Calculated properties

1. reaction 1/2 [RhCl(PF3)2]2(g) → Rh(s) + 2 PF3(g) + Cl(g): r2SCAN+rVV10//rev-vdW-DF2 (remark: this method missed its lab check, putting depositions too far uphill) electronic reaction energy 3.89 eV, reaction free energy with each gas at 1 bar (200 °C) 2.00 eV, reaction free energy with each gas at 1 bar (300 °C) 1.64 eV, reaction free energy with each gas at 1 bar (400 °C) 1.29 eV